When Ni substituting for Pt in Sc4RhPt2Pd (R-3m) (1 in 8) is calculated with hybrid DFT (HSE06), the DOS near EF (about ±0.4 eV) is 0.459 states/eV per atom.
When Au2 Co3 Ta2 (#166) is calculated with hybrid DFT (HSE06) (remark: doubtful: a missing or small moment may come from starting with too little spin, or none), the DOS near EF (about ±0.2 eV) is 0.400 states/eV per atom.
We ran DFT (r2SCAN) on the (100) surface of Cl5 Co1 La4 (#12) (film thickness 16.0 Å) and found that its electron affinity (EA) is 2.2 eV.
We ran DFT-PBEsol on a neutral sodium-site vacancy (site 2 of 3) in Br6 Na3 V1 (#5) (calculated in a cell of 30 atoms) and found that its DOS near EF (about ±0.4 eV) is 0.413 states/eV per atom, its spin polarisation of the electronic states near the Fermi level is 99.99 %, its cell spin magnetic moment is 5 Bohr magnetons and its highest spin moment of any atom is 1.616 Bohr magnetons.
We ran DFT-PBEsol on chromium at the germanium position in Cu1 Ge1 In1 O4 (#9) (substitution level 1/4) and found that its cell spin magnetic moment is 2 Bohr magnetons.
When silicon at the aluminum position in Al1 Co3 Sc2 (#166) (substitution level 1/4) is calculated with HISS, the DOS near EF (about ±0.4 eV) is 0.534 states/eV per atom.
When cadmium at the palladium position in Ag1 Au1 In1 Pd1 (#119) (12.5% Cd doping) is calculated with SG4, the DOS near EF (about ±0.4 eV) is 0.349 states/eV per atom.
When Rh2Ag3AuZn6 (I4mm) is calculated with HSE03, the average volume per atom is 15 Å³/atom.
We ran DFT (r2SCAN) on the (010) surface of Cd2 I7 Tl3 (#55) (film thickness 22.1 Å) (remark: doubtful: it includes the strain energy of another functional's geometry) and found that its surface energy σ is 0.1 J m-2.
When the (101) surface of HfV2Ga4 (I4/mmm) (8.0 Å film) is calculated with r2SCAN+D3(BJ)-ATM+SOC, the DOS near EF (about ±0.2 eV) is 0.703 states/eV per atom.
We ran DFT (r2SCAN) on neutral indium on the magnesium site in Hf1 In1 Mg2 (#123) (32-atom supercell, elemental reference states) and found that its energy of formation is -0.5 eV.
When TiTa2W4 (C2/m) is calculated with PET-MAD-S 1.6 (machine-learned potential), the G_Hill is 78.37 GPa, the isotropic Young's modulus in the Voigt–Reuss–Hill (VRH) scheme is 205.3 GPa, the polycrystalline Poisson's ratio ν (Hill average) is 0.310, the longitudinal wave velocity of the polycrystalline aggregate is 4.169 km s⁻¹, the transverse wave speed cT in a polycrystalline solid is 2.189 km s⁻¹ and the ΘD (elastic) is 285.6 K.
When Mn1 Ni3 Pd1 (#8) is calculated with PET-OMat-S (machine-learned potential), the average volume per atom is 12 Å³/atom.
When osmium at the iron position (site 2 of 2) in Fe1 Si2 (#64) (substitution level 1/8) is calculated with DD-PBE0, the theoretical maximum bandgap in the neighbourhood of the Fermi energy is 0.868 eV and the theoretical E_LUMO − E_HOMO is 0.868 eV. In experiments on undoped Fe1 Si2 (β, Cmce), the band gap is 0.85 eV (direct).
When the (100) surface of Al1 Ba1 Ga3 (#107) (film thickness 13.6 Å) is calculated with DFT (r2SCAN), the electron work function is 3.5 eV.
When Al8 Ni1 Ta2 Ti1 (#69) is calculated with SOGGA (remark: doubtful: it includes the strain energy of another functional's geometry), the formation enthalpy is -0.2 eV atom⁻¹.
We ran optPBE-vdW on the (110) surface of Ge1 Si3 Ti2 (#25) (film thickness 4.5 Å) (remark: doubtful: it includes the strain energy of another functional's geometry) and found that its surface energy σ is 1.3 J m-2.
When Ag1 Co1 Sb2 (#164) is calculated with r2SCAN+rVV10, the DOS near EF (about ±0.4 eV) is 0.601 states/eV per atom.
When the (100) surface of Ni3Sn2Sb (Cmcm) (17.7 Å film) is calculated with EV93, the DOS near EF (about ±0.2 eV) is 0.551 states/eV per atom.
When a neutral tungsten-site vacancy (site 3 of 3) in Se3 Te1 W2 (#187) (calculated in a cell of 36 atoms) is calculated with vdW-DF2 (remark: doubtful: the moment doesn't fit the electron count, so bands are partly filled on this k-mesh), the cell spin magnetic moment is 0.736 Bohr magnetons and the highest spin moment of any atom is 0.079 Bohr magnetons.
When the (101) surface of Ga4 V2 Zr1 (#139) (film thickness 8.0 Å) is calculated with DFT (r2SCAN), the surface energy σ is 1.6 J m-2.
We ran hybrid DFT (HSE06) on the (110) surface of Hg3 Se4 Sn1 (#31) (film thickness 11.4 Å) and found that its electron affinity (EA) is 3.5 eV.
When Ge substituting for In in Y4InS2 (P21/m) (1 in 4) is calculated with DFT (LDA) (remark: doubtful: it includes the strain energy of another functional's geometry), the energy of substitution is -0.6 eV.
When a sheet of Nb2Pt2Se3STe4 is calculated with rSCAN (remark: doubtful: it includes the strain energy of another functional's geometry), the enthalpy of mixing from the two-dimensional end members NbPtSe2Te2 and NbPtS2Te2 of the same structure type is -5.604 meV atom⁻¹.
When Hg1 S3 Zn2 (#156) is calculated with PET-OMat-S+D3(BJ) (machine-learned potential), the elastic stiffness c44 is 24.17 GPa, the polycrystalline Poisson's ratio ν (Hill average) is 0.331, the longitudinal wave velocity of the polycrystalline aggregate is 4.308 km s⁻¹, the transverse wave speed cT in a polycrystalline solid is 2.167 km s⁻¹ and the ΘD (elastic) is 260.4 K.
We ran hybrid DFT (HSE06) on the (110) surface of Co3 Fe1 Ni2 (#12) (film thickness 9.6 Å) (remark: doubtful: it includes the strain energy of another functional's geometry) and found that its surface energy σ is 2.1 J m-2.
We ran MS-PBEl on a sheet of Mo1 Re1 Se4 (#59) (1-layer-thick film) and found that its DOS near EF (about ±0.2 eV) is 0.452 states/eV per atom.
We ran BEEF-vdW on the (010) surface of Au2Al (Cmc21) (17.7 Å film) and found that its DOS near EF (about ±0.2 eV) is 0.303 states/eV per atom.
When Co2 La3 Lu1 Sn5 (#8) is calculated with PET-OMat-S (machine-learned potential), the transverse wave speed cT in a polycrystalline solid is 1.961 km s⁻¹ and the ΘD (elastic) is 221.8 K.
When the (11-20) surface of As1 O1 Y1 Zn1 (#166) (film thickness 3.9 Å) is calculated with r2SCAN+D3(BJ)-ATM, the VBM depth below vacuum is 4.9 eV.
When Ba4 Ge3 N8 Si1 (#81) is calculated with r2SCAN50, the theoretical energy band gap is 6.4 eV.
When the (110) surface of Pt1 Rh1 Sc1 Y1 (#99) (film thickness 11.7 Å) is calculated with WC (remark: doubtful: it includes the strain energy of another functional's geometry), the surface energy σ is 1.3 J m-2.